Simulation summary

| formula | space group | case | theory | remark | result |
|---|---|---|---|---|---|
| MoOCl₂···CH₃Cl product complex formed by gas-phase abstraction from MoOCl₃ by CH₃ | - | triplet | ωB97X-D3(BJ) | - | length of the Mo–Cl bond that is cleaved in the reaction 2.59 Å; MBO of the Mo–Cl bond that breaks in the reaction 0.39; distance between the C and Cl atoms that become bonded in the reaction 1.79 Å; bond order (Mayer) of the C–Cl bond formed on going from reactants to products 0.90 |
| gas-phase reaction MoO2(tBu-amd)2 → MoO2(tBu-amd) + tBu-amd | - | tBu-amd: N,N'-di-tert-butylacetamidinato | a collision-limit estimate on r2SCAN-D4//PBE0-D3(BJ) | not checked against measurements | log₁₀ of the upper-bound high-pressure-limit rate coefficient in s⁻¹ at 200 °C -3.8; log₁₀ of the upper-bound high-pressure-limit rate coefficient in s⁻¹ at 300 °C 0.8; log₁₀ of the upper-bound high-pressure-limit rate coefficient in s⁻¹ at 400 °C 4.1 |
| H at an interstitial site in amorphous In-Ga-Zn oxide (In:Ga:Zn = 1:1:2 at. ratio) | - | 162-atom sample no. 5 | HSE06 (relaxed in HSE06) | a learned potential made the glass; not checked against measurements; the RPA puts such levels lower in energy | (+1/-1) transition level below the conduction band minimum (most stable site for each charge state, hydride only for charge -1) -0.88 eV; +1/-1 transition level depth below the conduction band edge, from the global-minimum site of each charge state -0.72 eV |
| AlB2-type VB2 | P6/mmm | r2SCAN structure | PBEsol + Boltzmann transport with a constant mean free path | not checked against measurements | orbital magnetoresistance with the field perpendicular to the current (three-axis average, field × mean free path = 100 T nm) 0.36 %; orbital magnetoresistance with the field perpendicular to the current (three-axis average, field × mean free path = 1000 T nm) 16 %; longitudinal orbital MR (three-axis average, field × mean free path = 100 T nm) 0.17 %; longitudinal orbital MR (three-axis average, field × mean free path = 1000 T nm) 8.8 % |
| CH₂C(O)O(ads) → CHC(O)O(ads) + H(ads) on the Ru(10-15) surface | - | - | RPBE//rev-vdW-DF2 | not checked against measurements | reaction energy for separately adsorbed reactants and products 0.32 eV |
| adatom of silicon on the FeB-type HfSi(110) surface terminated by both Hf and Si atoms | - | ideal cut | r2SCAN meta-GGA | this method missed its lab check on pure metals' adatoms; another, rearranged cut of this plane is lower; this ideal face wouldn't be stable in equilibrium | activation energy for migration along [001] 1.43 eV; activation energy for migration across [001] 1.66 eV |
| an extra Ag atom in amorphous Ta4N | - | relaxed from the largest voids, mean over sites | r2SCAN meta-GGA | a learned potential made the glass | Bader partial charge of silver at the transition state of the lowest-activation-energy hop -0.88 e; volume enclosed by the zero-flux surfaces around Ag at the lowest-barrier hop's saddle point 19.8 Å^3; atomic magnetic moment of Ag at the saddle of the minimum-barrier hop 0.0 Bohr magnetons; distance from Ag to its nearest atom at the easiest hop's saddle 2.57 Å |
| nitrogen vacancy near the Al₂O₃/GaN(0001) interface | - | 3.5 Å into the GaN from interface 2, the N face, (000-1), of GaN against Al2O3, at a site bonded to 4 Ga | r2SCAN meta-GGA | one site in one model; a metastable level in HSE06; not converged with the cell's size; the same calculation in HSE06 missed its lab check | thermodynamic charge transition level ε(+3/+2) referenced to the GaN valence band maximum 0.13 eV |